## splitting of chemisorbed CH3CHCHC into adsorbed CH2CHCHC and a hydrogen adatom on Al-terminated Al3Ti(110)
RPBE//rev-vdW-DF2 results
remark: not checked against measurements
reaction energy with each species adsorbed separately: 0.50 eV

## amorphous InGaZnO4 (a-InGaZnO4), H atom (neighbours Zn at 1.87 Å (which has 3 O), In at 1.87 Å (4 O); nearest O at 2.81 and 2.85 Å) at an O vacancy holding one H (charge +1; as H on metal; the missing O was bonded to 2 In and 2 Zn; nearest metals Zn at 1.9 Å, In at 2.0 Å, In at 2.4 Å, Zn at 2.5 Å and Zn at 3.8 Å)
r2SCAN results
remark: such values missed their lab check, which had only other elements; a learned potential made the glass
²H QCC (C_Q): 0.058 MHz
electric-field-gradient (EFG) asymmetry η: 0.08

## beta-trisilicon tetranitride (space group P63/m), carbon–magnesium complex (C_Si–Mg_Si), charge -2, C1 symmetry, local vibrational mode: the 2nd highest of 3 found about its light atoms
PBEsol at r²SCAN's lattice results
remark: further local modes may be missing
harmonic wavenumber: 1186 cm^-1

## MeCpH adsorbed on Rh(111), MeCpH: 1-methylcyclopentadiene
detailed balance with unit sticking on optB88-vdW//rev-vdW-DF2 results
remark: the same calculation in rev-vdW-DF2 missed its lab check on binding energies
log10(k_des/s⁻¹) at 200 °C: -5.5
log10(k_des/s⁻¹) at 300 °C: -1.3
log10(k_des/s⁻¹) at 400 °C: 1.6

## O⁺ fragment ion production via e⁻ + WOCl4(C2H4) → WCl4(C2H4) + O⁺ + 2e⁻ in the gas phase
PBE0-D3(BJ)//ωB97X-D3(BJ) results
remark: not checked against measurements; a ground state's spin is unsure
thermodynamic threshold energy at 0 K: 19.38 eV

## H2O/Si(100)-(2×1)-Cl (one Cl bonded to each dimer atom), adsorbed without dissociation, 0.85/nm²
RPA@PBEsol//r²SCAN+rVV10 results
remark: not checked against measurements
adsorption energy E_ads (negative = exothermic): -0.21 eV

## Si in place of one Pt atom 2.3 Å below the Pt(111) surface
rev-vdW-DF2 results
signed vertical distance of Si above the clean slab's top atoms: -1.86 angstrom
Si off-centering distance: 0.58 angstrom
shortest Si–Pt distance: 2.46 angstrom
QTAIM charge of Si: 1.27 e
largest atomic displacement in the host lattice: 0.24 angstrom

## Al2O3(0001) (α phase, bare surface), band of the antisymmetric deformation of CH3 bonded to Si (mixed with the antisymmetric deformation of CH3 bonded to N; 6 modes per cell) at the reacting site after the step SiMe3(NMe2) → SiMe3* + NMe2*, computational cell 1.4 nm² in area
r²SCAN+rVV10 results
remark: such values missed their lab check in r2SCAN+rVV10; the product may have lower forms
harmonic vibrational frequency of the band's lowest mode: 1416 cm^-1
highest harmonic frequency in the band: 1474 cm^-1
harmonic frequency ω seen with the IR field perpendicular to the surface plane: 1465 cm^-1
harmonic frequency for in-plane polarization: 1433 cm^-1

## one F atom replacing one O atom in amorphous In-Ga-Zn oxide (In:Ga:Zn atomic ratio 2:3:1), where the host O had one 1.87 Å bond to Ga and two bonds to In of 2.12 and 2.14 Å
HSE06 results
remark: a learned potential made the glass; not checked against measurements; one site in one model; includes a lasting rearrangement of the glass
(+1/−1) charge transition level below the CBM: -0.26 eV

## free pair of neutral iron and molybdenum atoms, lowest state found, E(AB) − E(A) − E(B)
scalar-relativistic ωB97M-V results
remark: not checked against measurements
interatomic potential energy U(r) at r = 1.2 Å: 32.64 eV
interatomic potential energy U(r) at r = 1.3 Å: 17.99 eV
interatomic potential energy U(r) at r = 1.4 Å: 9.580 eV
interatomic potential energy U(r) at r = 1.5 Å: 5.009 eV
interatomic potential energy U(r) at r = 1.6 Å: 2.739 eV
interatomic potential energy U(r) at r = 1.8 Å: 1.142 eV

## surface-fluorinated bixbyite In2O3(111) (F coverage: 3.4 atoms/nm²), ligand transfer F* + SiCl2(CH3)2 → Cl* + SiFCl(CH3)2, which hands Cl to a top In atom (originally bonded to 3 O and 3 F), periodic surface cell, 1.78 nm² in area
r²SCAN+rVV10 results
zero-point energy correction to the activation barrier, relative to the adsorbed state: 0.01 eV
ΔZPE‡ (separated reactants → TS): 0.03 eV
zero-point correction to the adsorption energy before reaction: 0.02 eV
zero-point energy correction to the reaction energy, from separated reactants to separated products: 0.01 eV

## *Mo(NH2)Cl4 → *Mo(HCl)(NH)Cl3 on β-Mo2N(001) (Mo/N termination)
harmonic transition-state theory on rev-vdW-DF2 results
remark: this method missed its lab check on barriers
200 °C forward rate constant, log10(k/s⁻¹): -1.9
300 °C forward rate constant, log10(k/s⁻¹): 0.8
400 °C forward rate constant, log10(k/s⁻¹): 2.7
log10 kr (s⁻¹) for the reverse reaction at 300 °C: 10.0

## reaction Mo(Cp)* + O* → Mo(cyclo[CCHCHCHCH])* + OH* on Mo(110)
rev-vdW-DF2 results
remark: the barrier may be far too high, as the path may not begin at the reactant's lowest pose
dTS(C-H), breaking bond: 1.49 angstrom
H–O distance in the transition state, forming bond: 1.22 angstrom
ν‡ (magnitude of the imaginary frequency, fixed slab): 1368 cm^-1
net charge on the adsorbate at the saddle point (Bader partitioning): -1.55 e
ZPE difference between transition state and initial state: -0.10 eV

## gas-phase dissociative ionization e⁻ + SiH2(SMe) → SiH2 + SMe⁺ + 2 e⁻
CCSD(T)//ωB97X-D3(BJ) results
remark: not checked against measurements
thermodynamic threshold energy at 0 K: 11.90 eV

## TS1 structure on the aqueous-phase pathway for Hf–O scission of Hf(OH)3-OHf(OH)3 (a molecular model of HfO2) by the HF2⁻ anion, no further explicit waters, etchant at 1 mol/L, a path on which the metal first binds the new group; at this point: Hf-F forms and H transfer
B3LYP-D4/C-PCM results
d(Hf–O) for the bond to the leaving group: 1.969 angstrom
imaginary frequency magnitude: 91 cm^-1
forming Hf–F bond distance: 3.126 angstrom
∠(incoming group···central atom–leaving group): 78 °

## F⁺ elimination from SiFCl2⁺ in vacuum to yield SiCl2
ωB97M-V//ωB97X-D3(BJ) results
remark: not checked against measurements
ΔE_diss(0 K): 13.85 eV